DFT results

| compound | symmetry | method | result |
|---|---|---|---|
| Hf3Ir2Au3 | P-62m | DFT (r2SCAN) | electrons per atom (filled shells, Hf 5d) 3.0; band centre from the Fermi level (filled shells, Hf 5d) -3.22 eV; electrons per atom (filled shells, Ir 5d) 8.0; band centre from the Fermi level (filled shells, Ir 5d) -3.33 eV; electrons per atom (filled shells, Au 5d) 9.6; band centre from the Fermi level (filled shells, Au 5d) -5.01 eV |
| AuSeO4 | P-1 | r2SCAN+rVV10 | nearest neighbours (Se–O) 1.60 Å; nearest neighbours (Au–O) 2.00 Å |